hydroxylated α-phase Al2O3(0001) at 15.3 bridging OH per nm², reaction O-H* + Sn(OMe)4 → O-Sn(OMe)3* + MeOH (first ligand exchange), cell area 1.37 nm² by transition-state theory on r2SCAN+rVV10 (remark: this method missed its lab check on barriers; the products lie above the transition state) -> log10 k for the surface reaction of the adsorbed reactant (k in s⁻¹, 100 °C) 10.1, log10 k for the surface reaction of the adsorbed reactant (k in s⁻¹, 200 °C) 10.7, log10 k for the surface reaction of the adsorbed reactant (k in s⁻¹, 300 °C) 11.1, log10 k for the surface reaction of the adsorbed reactant (k in s⁻¹, 400 °C) 11.3
the aqueous cleavage of the Ta-O bond of TaO(OH)2-OTaO(OH)2 (a cluster model of Ta2O5) by F⁻, 6 further explicit waters, etchant at 1 mol/L, a path on which the metal first binds the new group by ωB97M-V/SMD//B3LYP-D4 (remark: this method missed its lab check; the metal has fewer neighbors than in many solids, so may react far more easily than its film; the metal may hold too few waters; ωB97M-V's barriers on metals are below measured ones; forms with a further bridge, which can be much lower, were left out) -> gas-phase electronic term ΔE‡_gas of the Gibbs energy of activation at 25 °C 66.4 kJ mol⁻¹, continuum solvation term of the activation Gibbs energy ΔG‡ at 25 °C -6.2 kJ mol⁻¹, vibrational zero-point term in the activation Gibbs energy at T = 25 °C -2.8 kJ mol⁻¹, ΔH‡_thermal (25 °C, excl. ZPE) -0.6 kJ mol⁻¹, entropic barrier −TΔS‡ at 25 °C -0.8 kJ mol⁻¹